First-principles data

formula & symmetry & case & theory & remark & result & experiment \\
\hline
ZrWS$_{4}$ & #187 & -1% isotropic strain within the (0001) plane & PBE+D3(BJ) & doubtful: the average over energy may be far from the value at the Fermi level itself, and can even change the other way & DOS within ~0.2 eV of E$_{F}$ 0.182 states/eV per atom & - \\
HfTa$_{3}$C$_{4}$ & #221 & +3% isotropic strain within the (111) plane & DFT (r2SCAN) & - & DOS within ~0.2 eV of E$_{F}$ 0.278 states/eV per atom; ΔE vs. the undeformed cell 38.36 meV atom⁻¹; mean in-plane normal stress in the tension-positive convention 17.40 GPa & - \\
ZrV$_{2}$ & #227 & using the ZrFe$_{2}$ cell parameters & DFT-PBEsol & - & DOS within ~0.2 eV of E$_{F}$ 1.328 states/eV per atom; Hill shear modulus 38.71 GPa; Hill-averaged Young's modulus 110.4 GPa; single-crystal elastic constant C11 312.5 GPa; single-crystal elastic constant C12 217.7 GPa; single-crystal elastic constant C44 33.80 GPa & - \\
VCoB2 & I-4m2 & at 5 GPa & DFT-PBEsol & - & DOS within ~0.2 eV of E$_{F}$ 0.489 states/eV per atom & - \\
gallium antimonide (GaSb) & #71 & - & DFT-PBE & - & DOS within ~0.2 eV of E$_{F}$ 0.419 states/eV per atom; average Fermi velocity 11.58 10⁵ m/s; Hill shear modulus 28.65 GPa; Hill-averaged Young's modulus 72.66 GPa & GaSb (phase not stated): shear modulus = 34.2 GPa (isotropic average); GaSb (sphalerite, F-43m): Young's modulus = 76 GPa \\
HfTi3Si4 & Pmmm & - & DFT-PBEsol & - & DOS within ~0.2 eV of E$_{F}$ 0.554 states/eV per atom & - \\
Co$_{3}$Pd & #187 & - & revPBE & - & DOS within ~0.2 eV of E$_{F}$ 0.959 states/eV per atom; average Fermi velocity 3.032 10⁵ m/s; spin polarization near E$_{F}$ -67.85 %; largest on-site spin moment 1.799 μ_B & - \\
FeCoB & #46 & - & DFT (r2SCAN) & - & DOS within ~0.2 eV of E$_{F}$ 0.485 states/eV per atom; spin polarization near E$_{F}$ -52.96 %; largest on-site spin moment 2.419 μ_B & - \\